We ran HSEsol on the (11-20) surface of Nb4AuSiC2 (P-6m2) (6.3 Å film) and found that its density of states within about 0.2 eV of the Fermi level is 0.350 states/eV per atom.

When a (11-20)-oriented surface of Cu1 Ga2 La1 Pt4 (R-3m) (10.6 Å thin film) is calculated with r²SCAN, the mean distance to the nearest neighbour is 2.603 Å, the distance between the film's outermost nuclei is 8.597 Å and the shortest distance between two atoms is 2.484 Å.

When a (11-20) film of Cs4KH5 (about 9 Å thick (on the ordered crystal's own axes), with Li for the outermost Cs) is calculated with HSEsol, the ionization energy is 4.60 eV.

When a (110)-oriented surface of Au1 Ru2 Ti3 (P4/mmm) (8.6 Å thin film) is calculated with r²SCAN, the surface energy is 2.10 J/m².

When Cu1 In1 La1 (P31m) is calculated with HSE12s, the density of states within about 0.4 eV of the Fermi level is 0.580 states/eV per atom.

We ran SOGGA on a (010)-oriented surface of Mo1 V3 (Immm) (12.8 Å thin film) and found that its density of states within about 0.2 eV of the Fermi level is 1.432 states/eV per atom.

We ran r²SCAN on ordered AlP0.6Sb0.4 (Imm2) and found that its hole mass (harmonic mean over directions) is 0.310 m_e.

When substitutional In on the Ir site (In_Ir) in pyrochlore iridate Y2Ir2O7 (1 in every 8 substituted) is calculated with r²SCAN, the substitution energy is -1.74 eV.

When substitutional Ge on the Al site (Ge_Al) (site 1 of 2) in Al2 In1 P3 (R3) (1 in every 16 substituted) is calculated with GGA-PBEsol (remark: doubtful), the substitution energy is 1.85 eV.

When substitutional Pb on the Ge site (Pb_Ge) in Co1 Ge1 O6 Tl2 (R3) (1 in every 4 substituted) is calculated with r²SCAN, the substitution energy is 2.84 eV.

We ran HSE on a (100)-oriented surface of B2 Ba2 Ca1 S6 (C2/m) (9.9 Å thin film) and found that its calculated smallest direct gap is 3.160 eV.

We ran HISS on neutral In on the Al site (In_Al) (site 3 of 4) in Al4 As1 In1 P4 (Imm2) (30-atom simulation cell) and found that its calculated widest gap near the Fermi level is 2.248 eV and its calculated gap between filled and empty levels is 2.248 eV.